Calculated properties

## Ga2BAsSb2 [Imm2]
SevenNet-0 (machine-learned potential) results
remark: doubtful: it relaxed to a cell whose proportions differ from the given one's by over 8%
volume: 22.6 Å³ per atom

## Cd3S2Se [P3m1], Te substituting for Se (site 2 of 2), 1 in 6
HSE06@PBE results
calculated widest gap near the Fermi level: 1.329 eV
calculated gap between filled and empty levels: 1.329 eV

## GaAlNAs(11-20) surface [P3m1], 5.4 Å film
DFT (PBE) results
calculated smallest direct gap: 0.805 eV

## LuS, (001) film, about 11 Å thick
DFT (PBE) results
calculated band gap: 0.00 eV

## SrHBr [P4/nmm], neutral H vacancy (VH), 24-atom cell
DFT (PBE) results
calculated widest gap near the Fermi level: 2.574 eV
calculated gap between filled and empty levels: 0.952 eV

## Hf4Zr3IrSi8 [Pm]
r²SCAN+SOC results
density of states within about 0.4 eV of the Fermi level: 0.376 states/eV per atom

## NiAs-type PdSb
DFT (PBEsol) results
density of states within about 0.4 eV of the Fermi level: 0.467 states/eV per atom

## Li2HfMoO6 [C2]
DFT (PBE) results
lattice constant a: 5.099 Å
lattice constant b: 9.806 Å
lattice constant c: 5.127 Å
density: 5.069 g/cm³
mean distance to the nearest neighbour: 1.969 Å
mean distance from Mo to its 6 nearest neighbours: 1.939 Å

## Ta2TiC3 [Immm], neutral H in an interstitial position (H_i), 30-atom cell
revTPSS results
density of states within about 0.4 eV of the Fermi level: 0.285 states/eV per atom

## Al3BAs4 [P3m1]
DFT (PBEsol) results
lattice constant a: 3.841 Å
lattice constant c: 12.85 Å

## PtPdGe2 [P21/m], (010) surface, 7.3 Å film
DFT (PBE) results
density of states within about 0.2 eV of the Fermi level: 0.390 states/eV per atom

## SiO2 [Ima2], neutral O vacancy (VO) (site 1 of 3), 36-atom cell, O-rich
DFT (PBEsol) results
formation energy: 5.22 eV